{"formula": "Mg2CdZn2Se5", "sg": "Imm2", "xc": "DFT-PBEsol", "remark": "without LO-TO splitting", "highest zone-center phonon frequency [cm-1]": 303}
{"formula": "TiMo11", "sg": "Cmmm", "xc": "EAM (force field)", "remark": "without LO-TO splitting", "highest zone-center phonon frequency [cm-1]": 293}
{"formula": "Li4CuNBr2", "sg": "Immm, No. 71", "xc": "DFT-PBEsol", "remark": "without LO-TO splitting", "highest zone-center phonon frequency [cm-1]": 756}
{"formula": "SnPtO4", "sg": "Cmmm, No. 65", "xc": "DFT-PBEsol", "remark": "without LO-TO splitting", "highest zone-center phonon frequency [cm-1]": 768}
{"formula": "Hg2Zn3Se2Te3", "sg": "R3m, No. 160", "xc": "DFT-PBEsol", "remark": "without LO-TO splitting", "highest zone-center phonon frequency [cm-1]": 222}
{"formula": "ScPd4Au3", "sg": "I4/mmm", "xc": "DFT-PBEsol", "remark": "without LO-TO splitting", "highest zone-center phonon frequency [cm-1]": 216}
{"formula": "Hf2TiNi2", "sg": "Immm, No. 71", "xc": "DFT-PBEsol", "remark": "without LO-TO splitting", "highest zone-center phonon frequency [cm-1]": 273}
{"formula": "MoNi3", "sg": "P6_3/mmc, No. 194", "xc": "DFT-PBEsol", "remark": "without LO-TO splitting", "highest zone-center phonon frequency [cm-1]": 275}
{"formula": "TaAu5", "sg": "P-62m, No. 189", "xc": "PET-OMAD-S (machine-learned potential)", "remark": "without LO-TO splitting", "highest zone-center phonon frequency [cm-1]": 156}
{"formula": "Hf2PdSi2", "sg": "C2/m, No. 12", "xc": "DFT-PBEsol", "remark": "without LO-TO splitting", "highest zone-center phonon frequency [cm-1]": 465}
{"formula": "TiNbVSn", "sg": "F-43m, No. 216", "xc": "SevenNet-l3i5 (machine-learned potential)", "remark": "without LO-TO splitting", "highest zone-center phonon frequency [cm-1]": 233}
{"formula": "Ti2TaCo3", "sg": "Imma, No. 74", "xc": "PET-OMat-S (machine-learned potential)", "remark": "without LO-TO splitting", "highest zone-center phonon frequency [cm-1]": 299}
{"formula": "Ti2NbZn", "sg": "I4/mmm, No. 139", "xc": "PET-MAD-S 1.6 (machine-learned potential)", "remark": "without LO-TO splitting", "highest zone-center phonon frequency [cm-1]": 271}
{"formula": "Sr3Cu2Ge3", "sg": "Cmcm, No. 63", "xc": "DFT-PBEsol", "remark": "without LO-TO splitting", "highest zone-center phonon frequency [cm-1]": 237}
{"formula": "Ti2TeSe6", "sg": "C2/m", "xc": "SevenNet-0+D3(BJ) (machine-learned potential)", "remark": "without LO-TO splitting", "highest zone-center phonon frequency [cm-1]": 275}
{"formula": "AgMnSe2", "sg": "P-3m1, No. 164", "xc": "DFT-PBEsol", "remark": "without LO-TO splitting", "highest zone-center phonon frequency [cm-1]": 207}
{"formula": "InGa4As2Sb3", "sg": "I-4m2, No. 119", "xc": "MACE-MPA-0 (machine-learned potential)", "remark": "without LO-TO splitting", "highest zone-center phonon frequency [cm-1]": 222}
{"formula": "Hf2RuRh", "sg": "P4/mmm, No. 123", "xc": "BLYP", "remark": "without LO-TO splitting", "highest zone-center phonon frequency [cm-1]": 174}
{"formula": "Co3CuAl2", "sg": "P3m1, No. 156", "xc": "DFT-PBEsol", "remark": "without LO-TO splitting", "highest zone-center phonon frequency [cm-1]": 340}
{"formula": "BaZnBiSb", "sg": "I4/mmm", "xc": "PET-OMAD-S (machine-learned potential)", "remark": "without LO-TO splitting", "highest zone-center phonon frequency [cm-1]": 165}
{"formula": "NbRh8", "sg": "I4/mmm, No. 139", "xc": "MACE-MPA-0 (machine-learned potential)", "remark": "without LO-TO splitting", "highest zone-center phonon frequency [cm-1]": 207}
{"formula": "AgZn4", "sg": "I4/mmm", "xc": "DFT-PBEsol", "remark": "without LO-TO splitting", "highest zone-center phonon frequency [cm-1]": 183}
{"formula": "Ta2Mn", "sg": "I4/mmm, No. 139", "xc": "DFT-PBEsol", "remark": "without LO-TO splitting", "highest zone-center phonon frequency [cm-1]": 260}
{"formula": "Sc2In2GaN5", "sg": "C2/m, No. 12", "xc": "DFT-PBEsol", "remark": "without LO-TO splitting", "highest zone-center phonon frequency [cm-1]": 599}